{"compound": "(Zn, Ti) co-doped layered hexagonal AlN with 8.33% Zn and 8.33% Ti on the cation sites, layers held flat", "system": "in-plane cell vectors of the wurtzite phase's (0001) plane scaled by +2% biaxial strain, one special quasi-random Al40Zn4Ti4N48 cell", "method": "r²SCAN+rVV10", "effective coordination number of Al": 3.9, "d_mean(Al), bond length [angstrom]": 1.878, "effective coordination number of Zn": 3.9, "d_mean(Zn), bond length [angstrom]": 1.979, "effective coordination number of Ti": 4.3, "d_mean(Ti), bond length [angstrom]": 1.928}
{"compound": "Al0.75Sc0.25N in the sodium chloride structure with Ca occupying 4.17% of the cation positions and O occupying 4.17% of the anion positions", "system": "no applied stress, one SQS realization with cell contents Al34Sc12Ca2N46O2", "method": "r²SCAN+rVV10", "effective coordination number of Al": 5.8, "d_mean(Al), bond length [angstrom]": 2.061, "effective coordination number of Sc": 5.9, "d_mean(Sc), bond length [angstrom]": 2.158, "effective coordination number of Ca": 5.9, "d_mean(Ca), bond length [angstrom]": 2.227}